Computed values

With r²SCAN, we obtain for As4Sc5Te in Immm, orthorhombic (remark: the crystal is unstable) an exothermicity of the H2 uptake reaction of 0.87 eV per molecule.
With r²SCAN, we obtain for NiAs-type scandium monotelluride an exothermicity of the H2 uptake reaction of 1.93 eV per molecule and a first-step H2 uptake by mass of 0.15 %.
Calculations on Zr6ZnSn in Fm-3m with r²SCAN (remark: the crystal is unstable) yield an exothermicity of the H2 uptake reaction of 1.98 eV per molecule.
Calculations on CuGeZr4 in P4/mcc, tetragonal with r²SCAN (remark: the crystal is unstable) yield an exothermicity of the H2 uptake reaction of 2.03 eV per molecule.
With r²SCAN, we obtain for AlTi2 in P63/mmc, hexagonal (remark: the crystal is unstable) an exothermicity of the H2 uptake reaction of 1.74 eV per molecule.
With r²SCAN, we obtain for Ni3Zr7 in P63mc, hexagonal (remark: the crystal is unstable) an exothermicity of the H2 uptake reaction of 2.01 eV per molecule.
Calculations on MnSb2Sc6 in P-62m, hexagonal with r²SCAN yield an exothermicity of the H2 uptake reaction of 2.11 eV per molecule and a first-step H2 uptake by mass of 0.53 %.
With r²SCAN, we obtain for trititanium aluminide in P63/mmc, hexagonal an exothermicity of the H2 uptake reaction of 1.68 eV per molecule and a first-step H2 uptake by mass of 0.59 %.
With r²SCAN, we obtain for A15 IrNb3 an exothermicity of the H2 uptake reaction of 0.49 eV per molecule and a first-step H2 uptake by mass of 0.86 %.
With r²SCAN, we obtain for AlNi3Sc3 in Cmcm, orthorhombic (remark: the crystal is unstable) an exothermicity of the H2 uptake reaction of 2.15 eV per molecule.
With r²SCAN, we obtain for Nb3Ga2 in P4/mbm an exothermicity of the H2 uptake reaction of 0.25 eV per molecule and a first-step H2 uptake by mass of 0.96 %.